Task: estimate the HLE17 result for rhombohedral Al4InPAs4 in R3m.
Answer: electron effective mass 0.12 m_e

Q: What does DFT (r2SCAN) give for Sn3P4 in P-43m (+0.8% biaxial strain in the (111) plane) (remark: doubtful)?
A: The electron effective mass is 0.36 m_e.

Q: What does HSE06+D3 give for monoclinic tellurium(IV) oxide (TeO2) in C2/c (under +1.5% shear between [100] and [010])?
A: The electron effective mass is 0.49 m_e.

Task: estimate the vdW-DF2 result for tetragonal SnHf2GeO8 in I-4m2.
Answer: electron effective mass 0.44 m_e

Task: estimate the DFT (r2SCAN) result for orthorhombic Cd2Zn2S2SeTe in Amm2.
Answer: electron effective mass 0.13 m_e

Task: estimate the r2SCAN+D3(BJ) result for tetragonal carbon dioxide (CO2) in P4_2/mnm (at 1 GPa).
Answer: electron effective mass 0.72 m_e

Task: estimate the LDA+U result for LiLa2FeO6 in R-3 (-0.75% uniaxial strain along [0001]) (remark: not the ground state).
Answer: electron effective mass 1.38 m_e

Q: What does PBEsol+D3 give for monoclinic La4SeS3O4 in Cm (at 6 GPa)?
A: The electron effective mass is 0.50 m_e.

Q: What does hybrid DFT (HSE06) give for Mg2HgSe2Te in Cmc21?
A: The electron effective mass is 0.17 m_e.

Task: estimate the DFT (PBEsol) result for orthorhombic Na6K3SbAs2O12 in I222.
Answer: electron effective mass 0.52 m_e

Q: What does hybrid DFT (HSE06) give for hexagonal BaKSb in P-62m?
A: The electron effective mass is 0.21 m_e.

Task: estimate the rVV10 result for monoclinic C24H16 in P2_1 (at 2 GPa).
Answer: electron effective mass 2.31 m_e